Simulation summary

Formula & Case & Theory & Remark & Result \\
\hline
amorphous In-Zn oxide (In:Zn = 2:1) & In atom (bonded to 6 O; 3.72 Å from the defect) at interstitial H (charge -1; as H on metal; nearest metals Zn at 1.6 Å, Zn at 2.4 Å, In at 2.7 Å, In at 3.3 Å and In at 3.4 Å) & HSE06 on r²SCAN geometries & such values missed their lab check, which had only other elements; a learned potential made the glass; usually not the lowest form at this charge & quadrupole coupling C_Q of ¹¹⁵In -172 MHz \\
amorphous In-Ga-Zn-O (In:Ga:Zn = 3:1:1) & In atom (bonded to 6 O; 3.73 Å from the defect) at an O vacancy holding two H (charge 0; as two H on metals; the missing O was bonded to 1 In and 2 Ga; nearest metals Ga at 2.0 Å, Ga at 2.2 Å, In at 2.7 Å, In at 3.4 Å and In at 3.6 Å) & r²SCAN & such values missed their lab check, which had only other elements; a learned potential made the glass & quadrupole coupling C_Q of ¹¹⁵In -216 MHz; field-gradient asymmetry η 0.87 \\
amorphous In-Ga oxide (In:Ga = 2:1) & In atom (bonded to 6 O at 2.15 to 2.52 Å), defect-free, quenched sample 3 & r²SCAN with semicore states & such values missed their lab check, which had only other elements; a learned potential made the glass; the sign means little, as η is near 1 & quadrupole coupling C_Q of ¹¹⁵In -150 MHz \\
amorphous In-Zn oxide (In:Zn = 5:1) & In atom (bonded to 4 O and 1 H; to 5 O without the defect; 2.24 Å from the defect) at an O vacancy holding one H (charge +1; as H on metal; the missing O was bonded to 4 In; nearest metals In at 2.0 Å, In at 2.4 Å, In at 2.4 Å, In at 2.9 Å and In at 3.4 Å) & LAK on r²SCAN geometries & such values missed their lab check, which had only other elements; a learned potential made the glass; the sign means little, as η is near 1 & quadrupole coupling C_Q of ¹¹⁵In -249 MHz \\